{"compound": "O vacancy near the SiO2 interface on the polar faces of 4H-SiC (model 3)", "system": "3.2 Å into the amorphous SiO2 from interface 1, the Si face, (0001), of 4H-SiC against SiO2, at a site bonded to 2 Si", "method": "TASK", "remark": "one site in one model; the same calculation in HSE06 missed its lab check", "U_eff (q = +1) [eV]": -1.66, "U_eff (q = 0) [eV]": 7.11, "U_eff (q = -1) [eV]": -2.28}
{"compound": "Ga vacancy (V_Ga) near the heterojunction of pseudomorphic Al0.5Ga0.5N with GaN(0001)", "system": "4.2 Å into the GaN from interface 2, the N face, (000-1), of GaN against Al0.5Ga0.5N, at a site bonded to 4 N", "method": "HSE06", "remark": "one site in one model; a broken-symmetry spin state; this method missed its lab check", "U_eff (q = 0) [eV]": 0.69}
{"compound": "interstitial H near the interface of Hf0.5Zr0.5O2/SiO2 on Si(001)", "system": "0.7 Å into the amorphous SiO2 from interface 2, the first interface of SiO2 with Hf0.5Zr0.5O2, bonded to 1 O at charge +1, bonded to 1 Hf at charge -1", "method": "r2SCAN", "remark": "one site in one model; the H stays a proton, with its electrons on the stack's own atoms; its depth differs with its charge; the same calculation in HSE06 missed its lab check", "U_eff (q = 0) [eV]": -3.91}
{"compound": "Ga on As's site near the interface of Al2O3 on As-terminated GaAs(001)", "system": "1.5 Å into the GaAs from interface 2, the lower As-terminated (001) face of GaAs against Al2O3, at a site bonded to 1 Al + 1 As + 2 Ga", "method": "TASK", "remark": "one site in one model; includes a wider rearrangement of the stack; not converged with the cell's size; the same calculation in HSE06 missed its lab check", "U_eff (q = +1) [eV]": 0.20, "U_eff (q = 0) [eV]": 0.09}
{"compound": "interstitial O near the interface of amorphous ZrO2 on amorphous Al2O3", "system": "5.3 Å into the amorphous ZrO2 from interface 1, bonded to 3 Zr at charge +2, bonded to 3 Zr at charge -2", "method": "r2SCAN", "remark": "one site in one model; not converged with the cell's size; its depth differs with its charge; the same calculation in HSE06 missed its lab check", "U_eff (q = -1) [eV]": -0.62}
{"compound": "Si vacancy near the Si2N2O/Si(001) interface", "system": "0.9 Å into the Si from interface 2, at a site bonded to 1 N + 1 O + 2 Si", "method": "TASK", "remark": "one site in one model; the carrier is trapped on other atoms nearby; a broken-symmetry spin state; the same calculation in HSE06 missed its lab check", "U_eff (q = 0) [eV]": 0.80}
{"compound": "an In vacancy near the interface of Al2O3 on In0.5Ga0.5As(110)", "system": "7.0 Å into the In0.5Ga0.5As from interface 2, the lower (110) face of In0.5Ga0.5As against Al2O3, at a site bonded to 4 As", "method": "TASK", "remark": "one site in one model; the defect moves or rebonds away from this site; the same calculation in HSE06 missed its lab check", "U_eff (q = +2) [eV]": -0.59, "U_eff (q = +1) [eV]": 0.93, "U_eff (q = 0) [eV]": -0.30}
{"compound": "Zn on Hf's site near the interface of amorphous HfO2 on amorphous InGa3Zn2O8", "system": "1.0 Å into the amorphous HfO2 from interface 1, at a site bonded to 5 O", "method": "HSE06", "remark": "one site in one model; involves a charge at which the stack's own anions bond to each other; this method missed its lab check", "U_eff (q = 0) [eV]": 1.02}
{"compound": "V_Si close to the interface of Si grown pseudomorphically on Si0.75Ge0.25(001)", "system": "7.6 Å into the Si0.75Ge0.25 from interface 1, at a site bonded to 1 Ge + 3 Si", "method": "TASK", "remark": "one site in one model; a broken-symmetry spin state; the same calculation in HSE06 missed its lab check", "U_eff (q = +1) [eV]": 0.11, "U_eff (q = 0) [eV]": 0.54, "U_eff (q = -1) [eV]": 0.26}
{"compound": "an O vacancy near the interface of nitrided SiO2 on Si(001)", "system": "1.1 Å into the amorphous SiO2 from interface 1, at a site bonded to 2 Si", "method": "HISS", "remark": "one site in one model; the same calculation in HSE06 missed its lab check", "U_eff (q = +1) [eV]": -2.16}
{"compound": "interstitial O near the interface of amorphous HfO2 on amorphous SiO2", "system": "1.3 Å into the amorphous HfO2 from interface 1, bonded to 3 Hf at charge +1, bonded to 1 Hf + 1 Si at charge -2", "method": "HISS", "remark": "one site in one model; includes a wider rearrangement of the stack; the defect moves or rebonds away from this site; not converged with the cell's size; its depth differs with its charge; the same calculation in HSE06 missed its lab check", "U_eff (q = 0) [eV]": 2.00, "U_eff (q = -1) [eV]": -1.28}
{"compound": "Ga_Si defect near the interface of Si3N4 with the polar faces of GaN", "system": "5.0 Å into the amorphous Si3N4 from interface 2, the N face, (000-1), of GaN against Si3N4, at a site bonded to 4 N", "method": "HISS", "remark": "one site in one model; involves a charge at which the stack's own anions bond to each other; the same calculation in HSE06 missed its lab check", "U_eff (q = 0) [eV]": 0.29}
{"compound": "a Ge vacancy near the interface of SiO2 on Si0.75Ge0.25(001) strained to Si", "system": "2.1 Å into the Si0.75Ge0.25 from interface 1, at a site bonded to 1 Ge + 3 Si", "method": "HISS", "remark": "one site in one model; the defect moves or rebonds away from this site; includes a wider rearrangement of the stack; its rebonding leaves an atom further out short of a bond; the same calculation in HSE06 missed its lab check", "U_eff (q = 0) [eV]": 0.58, "U_eff (q = -1) [eV]": 1.00}
{"compound": "one N atom replacing one O atom in amorphous In-Zn oxide (In:Zn atomic ratio 5:1)", "system": "mean over sites", "method": "HSE06", "remark": "a learned potential made the glass; not checked against measurements, and a related check on crystals missed; a single hole may be bound too weakly", "effective electron correlation energy (U) [eV]": -0.11}
{"compound": "zinc substituting for hafnium near the interface of amorphous HfO2 on amorphous InGaZnO4", "system": "2.6 Å into the amorphous HfO2 from interface 2, at a site bonded to 6 O", "method": "HISS", "remark": "one site in one model; includes a wider rearrangement of the stack; the same calculation in HSE06 missed its lab check", "U_eff (q = -1) [eV]": -0.66}
{"compound": "nitrogen substituting for oxygen near the interface of amorphous HfO2 on amorphous InGaZn4O7", "system": "4.0 Å into the amorphous InGaZn4O7 from interface 2, at a site bonded to 1 Ga + 2 Zn", "method": "HSE06", "remark": "one site in one model; includes a wider rearrangement of the stack; not converged with the cell's size; this method missed its lab check", "U_eff (q = +3) [eV]": -1.00}